Calculated properties

At the r2SCAN+rVV10 level, an individual Zn atom on the (100) surface of Ta shows a dTS(ad–Ta), shortest, lowest-barrier hop of 2.71 angstrom, an adatom height at the transition state of the easiest hop, relative to the clean surface's outermost atom of 2.14 angstrom, a Bader charge at the saddle point of the lowest-barrier hop of -0.25 e and an absolute value of the Hirshfeld-projected spin moment on the adatom, easiest-hop TS of 0.00 μ_B.